Simulation summary

DFT-r2SCAN run on rhombohedral CO2 (carbon dioxide) (space group R-3c) finished: calculated energy gap = 7.3 eV
r²SCANh run on monoclinic Cd16Be7SnO24 (space group Pm), no spin finished: formation enthalpy = -1.7 eV atom⁻¹
DFT-r2SCAN run on hexagonal BaAuAs (space group P63/mmc) finished: average volume per atom = 28 Å^3/atom
DFT-r2SCAN run on orthorhombic TmCoSi3 (space group Cmmm) finished: K_0 = 135 GPa
r²SCAN+U+rVV10 run on monoclinic CrP3O9 (chromium(III) metaphosphate) (space group Cc) finished: mass density = 3.09 g/cm³, formation energy ΔE_cp relative to the most competing phases = -34 meV per atom
RPBE run on hexagonal ZrTaB4(10-12) surface (space group P6/mmm) finished: ΔE_H (RPBE) = -0.68 eV
DFT-r2SCAN run on IrO2 (space group Pa-3), (111) surface, slab: large finished: E_ads(O) from r2SCAN = 1.79 eV
DFT-r2SCAN run on μ-Nb6Fe7 finished: elastic shear modulus = 91 GPa, E = 232 GPa
a hydrogen-like model (on r²SCAN+rVV10's band mass) run on orthorhombic Hg2CdTe2Se (space group Cmc21), interstitial K (remark: a hydrogen-like estimate) finished: depth of the donor charge transition level from the CBM = 0.00 eV, deepest defect level measured from the nearest band edge = 0.00 eV
DFT-r2SCAN run on Zr2NiGa3 (space group Cm) finished: elastic shear modulus = 76 GPa, E = 191 GPa
the study of doping limits (r²SCAN, against HSE06's band edges) run on orthorhombic CsYZnTe3 (space group Cmcm) finished: E_CBM − E_pin for n-type doping = 0.37 eV, Fermi-level limit for hole doping, measured upward from the top of the valence band = -0.53 eV
DFT-r2SCAN run on monoclinic LaYO2(O2) (space group Cm) finished: separation between the STH level and the top of the valence band = 2.18 eV, hole self-trapping energy = 0.955 eV